DFT results

Task: estimate the HSE06 hybrid DFT result for orthorhombic Si₃N₂O₃ (Cmcm, #63) (remark: doubtful: it relaxed to a cell whose proportions differ from the given one's by over 8%).
Answer: V/N 9 Å³ per atom

Q: What does DFT (PBEsol) give for monoclinic In₂CuGa₃O₆ (C2/m, #12) ((001) biaxial strain, ε = +3%)?
A: The V/N is 13 Å³ per atom.

Task: estimate the MS2 result for LiHfIrSi (F-43m).
Answer: V/N 14 Å³ per atom

Task: estimate the EAM (force field) result for tetragonal ZrTa₂Al₄ (I4/mmm, #139).
Answer: V/N 18 Å³ per atom